Computed values

With hybrid DFT (HSE06), we obtain for Ag4Bi2O5 in Pnna (species: Cu) a driving force (−ΔE) for reaction with solid copper of 1.4 eV per Cu atom and a mass of Cu taken up in step 1 relative to initial sample mass of 6.8 %.